Computed values

Crystal & Symmetry & System & Theory & Frequency below which heat is carried (50%) [cm-1] & Frequency below which heat is carried (90%) [cm-1] \\
\hline
MnSnP$_{2}$O$_{8}$ & P2$_{1}$/m & at T = 600 K & r2SCAN+U & 53 & 157 \\
MoYN$_{3}$ & Cmcm & at T = 600 K & r2SCAN & 87 & 337 \\
KHf$_{2}$P$_{3}$O$_{12}$ & R$\bar{3}$c & at T = 300 K & r2SCAN & 62 & 205 \\
orthorhombic LISe & - & at T = 300 K & r2SCAN+rVV10 & 29 & 69 \\